Computed values

Q: What does DFT-PBEsol give for TiCu2F6 (P-31m) (remark: doubtful)?
A: The direction-averaged optical dielectric constant is 8.371 and the mean long-wavelength refractive index is 2.893.

Q: What does DFT (r2SCAN) give for La6N2O2Se3S (Cm)?
A: The direction-averaged optical dielectric constant is 5.905 and the mean long-wavelength refractive index is 2.430.

Q: What does DFT-PBEsol give for Mg2CuGaSe4 (I-42m) (+2.4% uniaxial strain along [110], other dimensions held) (remark: doubtful)?
A: The direction-averaged optical dielectric constant is 7.455 and the mean long-wavelength refractive index is 2.731.

Task: estimate the DFT (r2SCAN) result for BaScAgS2Te (Cmcm) (remark: doubtful).
Answer: direction-averaged optical dielectric constant 7.224 and mean long-wavelength refractive index 2.688

Task: estimate the DFT (LDA) result for InYRbCsO4 (P2/m).
Answer: direction-averaged optical dielectric constant 4.184 and mean long-wavelength refractive index 2.046

Q: What does DFT-PBEsol give for ordered Mg0.25Cd0.25Zn0.5O (I-42m) (remark: doubtful)?
A: The direction-averaged optical dielectric constant is 5.009 and the mean long-wavelength refractive index is 2.238.

Q: What does DFT-PBEsol give for Ca4Bi2O (I4/mmm) (+3% shear strain between [100] and [001]) (remark: doubtful)?
A: The direction-averaged optical dielectric constant is 10.64 and the mean long-wavelength refractive index is 3.261.

Q: What does DFT (r2SCAN) give for Ag2AcScSe4 (P2/m)?
A: The direction-averaged optical dielectric constant is 8.453 and the mean long-wavelength refractive index is 2.907.

Q: What does DFT-PBEsol give for ordered Cd0.25Zn0.75Te (P-4m2) (+0.8% biaxial strain in the (001) plane) (remark: doubtful)?
A: The direction-averaged optical dielectric constant is 9.130 and the mean long-wavelength refractive index is 3.022.

Q: What does DFT-PBEsol give for AgCuBeSiS4 (I-4)?
A: The direction-averaged optical dielectric constant is 7.216 and the mean long-wavelength refractive index is 2.686.

Task: estimate the DFT-PBEsol result for CdPbCaO2I2 (Cm).
Answer: direction-averaged optical dielectric constant 5.804 and mean long-wavelength refractive index 2.409

Task: estimate the r²SCAN+D3(BJ) result for TiGeSi2O8 (Immm).
Answer: direction-averaged optical dielectric constant 4.363 and mean long-wavelength refractive index 2.089

Task: estimate the r²SCAN+D3(BJ) result for AcCsSeTe (R3m).
Answer: direction-averaged optical dielectric constant 4.782, mean long-wavelength refractive index 2.187 and birefringence Δn (ne − no) -0.203

Task: estimate the DFT-PBEsol result for TaLa2NaSO5 (Pc).
Answer: direction-averaged optical dielectric constant 4.731 and mean long-wavelength refractive index 2.175

Task: estimate the DFT-PBEsol result for MgAl2Se4 (P-42m).
Answer: direction-averaged optical dielectric constant 5.711, mean long-wavelength refractive index 2.390 and birefringence Δn (ne − no) -0.084

Q: What does DFT (r2SCAN) give for Sr2Ag3NaS4 (Cm)?
A: The direction-averaged optical dielectric constant is 5.522 and the mean long-wavelength refractive index is 2.350.

Task: estimate the DFT (r2SCAN) result for strontium stannate (SrSnO3) (R-3c).
Answer: direction-averaged optical dielectric constant 3.964 and mean long-wavelength refractive index 1.991

Q: What does r²SCAN+D3(BJ)-ATM give for ordered Cd0.25Zn0.75WO4 (P2)?
A: The direction-averaged optical dielectric constant is 4.803 and the mean long-wavelength refractive index is 2.192.

Task: estimate the DFT-PBEsol result for CO2 (C2).
Answer: direction-averaged optical dielectric constant 2.791 and mean long-wavelength refractive index 1.671
Experimentally, CO2 (cubic) has a refractive index of 1.4 (at 589 nm, solid CO2).

Q: What does DFT (r2SCAN) give for Sr3BaAsSbBr2 (Pm)?
A: The direction-averaged optical dielectric constant is 5.396 and the mean long-wavelength refractive index is 2.323.

Task: estimate the r²SCAN+D4 result for Lu2TeSeH2 (P-6m2) (1 + 1 superlattice).
Answer: direction-averaged optical dielectric constant 9.204 and mean long-wavelength refractive index 3.034

Q: What does DFT-PBEsol give for zinc-blende cadmium telluride (remark: doubtful)?
A: The direction-averaged optical dielectric constant is 9.054, the κl,avg (300 K) is 6.404 W m⁻¹ K⁻¹, the Tr(κL)/3 at 300 K with zero isotopic mass variance is 6.559 W m⁻¹ K⁻¹ and the mean long-wavelength refractive index is 3.009.
Experimentally, CdTe (F-43m) has an electronic permittivity of 7.2 (zincblende, 300 K), a thermal conductivity of 0.06 W/(cm K) (300 K) and a refractive index of 2.7 (at 3000 nm).

Q: What does r²SCAN+D3(BJ)-ATM give for ZnBeS2 (Cm)?
A: The direction-averaged optical dielectric constant is 5.219 and the mean long-wavelength refractive index is 2.284.

Q: What does AK13 give for CdSrCs2Cl6 (Fm-3m)?
A: The direction-averaged optical dielectric constant is 2.412, the mean long-wavelength refractive index is 1.553 and the birefringence Δn (ne − no) is 0.000.